compound; space group; case; functional; remark; result
iron cobaltite (Co2FeO4); #74; (110)-oriented surface, outermost layer half a layer of Co, subsurface CoFeO4; r2SCAN+U; -; "bulk CBM minus lowest unoccupied surface-state energy 0.12 eV; isotropic surface stress f (tensile positive) 1.3 N/m"
SbO(AsO4); #19; antimony vacancy; r2SCAN with HSE06 band edges; -; "charge-state transition level (3+/2+) referenced to the VBM 0.66 eV; charge-state transition level (3+/2+) under the CBM 3.31 eV; charge-state transition level (2+/+) referenced to the VBM 1.37 eV; charge-state transition level (2+/+) under the CBM 2.60 eV; charge-state transition level (2-/3-) referenced to the VBM 3.16 eV; charge-state transition level (2-/3-) under the CBM 0.80 eV"
CaBiO(CO3)F; #54; oxygen vacancy, 4d position, fractional coordinates 0.25, 0, 0.0; HSE06; "further charges may be stable; The perfect crystal gains by a distortion that a defect or a carrier set off in another calculation, so it is probably unstable at 0 K, and these numbers are for the undistorted form"; "charge-state transition level (2+/0) referenced to the VBM 2.88 eV; charge-state transition level (2+/0) under the CBM 1.16 eV"
molybdenum ditelluride (MoTe2); #187; molybdenum antisite on the tellurium site, Wyckoff site 2g, x = 0, y = 0, z = 0.24; r2SCAN+rVV10 with HSE06 band edges; further charges may be stable; spectral width of the emission at T = 300 K (h⁺ capture, initial q = -1) 0.21 eV
AgZnGaTe3; #8; substitutional fluorine impurity at the tellurium site, position 2a, x/a = 0.5, y/b = 0, z/c = 0.73; r2SCAN+rVV10 with HSE06 band edges; -; "zero-phonon energy for hole capture at a centre of charge 0 0.82 eV; relaxation energy for hole capture in charge state 0 0.68 eV; average vibrational quantum for hole capture by a center of charge 0 19 meV; Huang–Rhys factor S (lower bound, hole capture, q = 0) 35.2; classical hole capture barrier from the configuration coordinate diagram (initial charge 0) 0.01 eV"
Hf3IrCu2Al3; P-62m; (11-21) surface, ending in IrAl over Hf and, on the other side, ending in 2 Cu over 2 Hf; r²SCAN; -; "average surface energy 2.01 J m-2; azimuthally averaged mean surface stress (tensile > 0) 1.6 N/m"
ordered Hg0.5Cd0.25Zn0.25S (102); #121; outermost layer S, subsurface Hg2CdZnS2, from the bulk band edges; r²SCAN; -; E_vac − E_VBM 5.93 eV
orpiment (arsenic trisulfide); #14; sulfur self-interstitial; r2SCAN+rVV10 with HSE06 band edges; -; "ZPL of the conduction-band-to-defect transition (initial charge state +2) 2.03 eV; dFC (electron capture, initial charge state +2) 0.95 eV; Eem (radiative e⁻ capture, initial charge +2) 1.09 eV; emission bandwidth at 300 K for electron capture by a center of charge +2 0.53 eV"
UCoAs2; #129; -; r²SCAN; -; formation enthalpy -0.71 eV/atom
ZnMnS2 (11-20); #156; outermost layer ZnMnS2, subsurface ZnMnS2; r²SCAN; -; isotropic surface stress f (tensile positive) 0.2 N/m
strontium metaniobate (SrNb2O6); #12; (10-1)-oriented surface, outermost layer O, subsurface O and Nb, from the bulk band edges; HSE06; -; E_vac − E_VBM 8.16 eV
YAl7N8; #8; substitutional praseodymium impurity at the yttrium site, at the chemical potential limit most favorable to the defect; r2SCAN with HSE06 band edges; further charges may be stable; defect formation energy at mid-gap 1.02 eV
Rb2S5; P212121; (011) surface, ending in half a plane of S over Rb2S2; r2SCAN+rVV10; -; "offset of occupied surface levels above the VB edge 0.15 eV; isotropic surface stress f (tensile positive) 0.1 N/m"
rhombohedral yttrium oxychloride (0001); -; outermost layer Cl, subsurface Y; r2SCAN+rVV10; -; "cleavage energy Ecl 13.5 meV/Å²; isotropic surface stress f (tensile positive) 0.0 N/m"
palmierite-type barium phosphate; -; substitutional lanthanum impurity at the barium site, position 3a, x/a = 0, y/b = 0, z/c = 0; r2SCAN with HSE06 band edges; -; "charge-state transition level (+/-) referenced to the VBM 5.91 eV; charge-state transition level (+/-) under the CBM 1.09 eV; charge-state transition level (-/3-) referenced to the VBM 5.99 eV; charge-state transition level (-/3-) under the CBM 1.01 eV"
BaPtAs; P213; neutral Ba vacancy, Ba-rich; r2SCAN+rVV10; -; energy of formation 3.40 eV